{"compound": "tetragonal P2Pd2Sr", "space_group": "I4/mmm", "method": "r2SCAN meta-GGA", "line resistivity at 8 nm linewidth and 300 K (square cross-section, r2SCAN with any spin-orbit coupling correction) [μΩ cm]": 23.2, "Drude relaxation time at room temperature (r2SCAN, with any spin-orbit correction) [fs]": 8.4, "r2SCAN Ziman electron-phonon resistivity at 77 K, SOC-corrected where applicable [μΩ cm]": 4.45, "plasma frequency (r2SCAN, with any SOC correction) [eV]": 4.96, "phonon-limited temperature coefficient of resistivity α (300 K) [% per K]": 0.356, "r2SCAN electrical resistivity anisotropy ratio (max/min, including any SOC correction)": 2.62}